isolated slab with 6 metal-atom layers built from bulk P42/nmc ZrO2 in the (001) orientation, indexed on a 3.6 × 3.6 × 5.2 Å cell, at -1.5% biaxial strain, bare / HSE06 on r2SCAN+rVV10 geometries (remark: this method missed its lab check; the k-mesh can miss a band edge) / ionisation energy (from the bulk band edge, mean of both faces) 8.88 eV
substrate-free Hf0.5Zr0.5O2 film 6 cation layers thick, cut parallel to the (001) plane of the monoclinic P21/c crystal, Hf and Zr in alternate planes, with 2 NH3 taken up on each face per 27 Å² cell / r2SCAN+rVV10 (remark: the same calculation in HSE06 missed its lab check; sensitive to the arrangement of H; the k-mesh can miss a band edge) / ionisation energy (from the bulk band edge, face with the higher vacuum level) 4.69 eV / ionisation energy (from the bulk band edge, face with the lower vacuum level) 4.51 eV
substrate-free HfO2 film 16 cation layers thick, cut parallel to the (011) plane of the monoclinic P21/c crystal, bare / r2SCAN+rVV10 (remark: the same calculation in HSE06 missed its lab check; the k-mesh can miss a band edge) / ionisation energy (from the bulk band edge, mean of both faces) 6.36 eV